Simulation summary

YTaC2 (Pnma, #62) by DFT-r2SCAN -> ΔHf -0.60 eV/atom
Zr2Al3 (Fdd2, #43), interstitial He (He_i) by DFT-r2SCAN -> He–host binding energy for a single guest atom -2.74 eV, ΔV on adding one He atom 5.5 Å3, net cell magnetic moment change ΔM for one added He atom 0.00 Bohr magnetons
CoAuO2 (P63/mmc) by DFT-r2SCAN -> mass density 10.92 g cm⁻³, formation energy with respect to competing phases -69 meV/atom, cohesive energy 4.38 eV/atom
ThOS (P4/nmm, #129) by DFT-r2SCAN -> mass density 8.68 g cm⁻³, formation energy with respect to competing phases -110 meV/atom, cohesive energy 7.27 eV/atom [experimental value: density 8.78 g/cm³ (tetragonal)]
CsLaBe4N4 (P4/mcc, #124) by r2SCAN+rVV10 -> volume per atom 12.9 Å3/atom
Hf2RhAl3 (R-3m, #166) by r2SCAN+rVV10 -> ΔHf -0.74 eV/atom
OsRh3 (R-3m) by DFT-PBE -> volume per atom 14.1 Å3/atom
BaCu2Te2 (Pnma, #62) by DFT-r2SCAN -> net magnetic moment μ 0.00 μB/atom
PbThTe3 (Pnma, #62), interstitial H (H_i) by the study of a defect (r2SCAN+rVV10, against HSE06's band edges) -> E_f(defect) at EF = (EV + EC)/2 for the most favorable chemical potentials 0.72 eV
defect chalcopyrite HgGa2S4(100) by r2SCAN+rVV10 -> ionization potential (semilocal DFT) 7.12 eV, EA (semi-local DFT) 5.05 eV
MgBeSi (P4/nmm, #129) by DFT-r2SCAN -> ΔHf 0.01 eV/atom
SnSe with Ag impurities at 10^16.3 cm⁻³, grown at 300 °C under conditions corresponding to 1 on a scale from anion-poor (0) to anion-rich (1) by VASP (PBEsol with hybrid band edges) (remark: in holes, at the solubility limit) -> log10 of the maximum achievable doping in cm⁻³ 18.20
LiMgAuSn(311) (F-43m, #216), differently terminated by DFT-r2SCAN -> surface formation energy 0.54 J m-2
Si: the Si(001) surface with 1 As, 2 P and 2 H added, structure 1d59ef by DFT-r2SCAN -> energy relative to the initial configuration -0.19 eV
YNi4Cu (P6/mmm) by DFT-r2SCAN (remark: the magnetic order is undecided) -> net magnetic moment μ 0.20 μB/atom
Rh3Sb2Te6 (R-3, #148) by DFT-r2SCAN -> volume per atom 25.0 Å3/atom